Relaxed structures from a DFT study of a free-standing 0.61 nm diameter [100] nanowire of RhSi (Pnma); 12 atoms per repeat

They can include metastable forms, forms that only their symmetry keeps from distorting, and reference structures, such as a clean host or a free molecule. Many lattices were held, and may come from another functional.

A wire (6 Rh and 6 Si atoms), relaxed in PBEsol:
12
Lattice="5.5466 0 0 0 16.9 0 0 -8.45 14.6358" pbc="T F F"
Rh 0.23 4.225 4.804
Rh 2.938 4.225 5.107
Si 4.506 2.804 6.025
Si 4.506 5.646 6.025
Si 1.286 4.225 6.816
Rh 2.66 2.456 7.475
Rh 2.66 5.994 7.475
Rh 5.443 2.822 8.164
Rh 5.443 5.628 8.164
Si 3.642 4.225 8.592
Si 1.726 2.962 9.585
Si 1.726 5.488 9.585

A wire (6 Rh and 6 Si atoms, spin-polarized), relaxed in r2SCAN:
12
Lattice="5.5466 0 0 0 16.9 0 0 -8.45 14.6358" pbc="T F F"
Rh 0.227 4.225 4.797
Rh 2.947 4.225 5.1
Si 4.513 2.789 6.016
Si 4.513 5.661 6.016
Si 1.277 4.225 6.812
Rh 2.66 2.462 7.468
Rh 2.66 5.988 7.468
Rh 5.435 2.824 8.173
Rh 5.435 5.626 8.172
Si 3.627 4.225 8.615
Si 1.735 2.949 9.589
Si 1.735 5.501 9.589
